Calculated properties

| Formula | Space group | System | Theory | Remark | Result |
|---|---|---|---|---|---|
| Ta3WCo8 | P3m1 | neutral Co vacancy (site 3 of 4), 36-atom cell | DFT-PBEsol | doubtful | net μ_spin per cell 4.358 μ_B |
| Sc2IrCu | Fm-3m | neutral Cu vacancy, 32-atom cell | hybrid DFT (HSE06) | - | D(E) averaged from about 0.4 eV below to about 0.4 eV above E_F 0.479 states/eV per atom |
| TmFe4Si2 | P42/mnm | - | HSEsol | - | net spin moment 1.72 μB/atom |
| Pd2Ge | I4/mmm | substitutional Bi on the Ge site, sublattice concentration 1/8 | HISS | - | D(E) averaged from about 0.4 eV below to about 0.4 eV above E_F 0.261 states/eV per atom |
| Nb3WC4 | R-3m | Mo substituting for W, 1 in 4 | AM05 | - | D(E) averaged from about 0.4 eV below to about 0.4 eV above E_F 0.390 states/eV per atom |
| La8PtPd5 | I-4 | - | DFT (LDA) | - | D(E) averaged from about 0.4 eV below to about 0.4 eV above E_F 1.025 states/eV per atom |
| ordered TaWS3.5Te0.5 | P1 | neutral W vacancy defect (6-fold site), 24-site supercell | HSE06+D3(BJ) | doubtful: the cell, or its vacuum, may be too small for this result | D(E) averaged from about 0.4 eV below to about 0.4 eV above E_F 0.213 states/eV per atom |
| W2Mo3Se10 | - | Ta substituting for Mo (site 3 of 3) in a sheet, 16.7% Ta | hybrid DFT (HSE06) | - | computed maximum bandgap in the neighbourhood of the Fermi energy 1.876 eV; computed energy of the lowest unoccupied state relative to the highest occupied state 0.000 eV |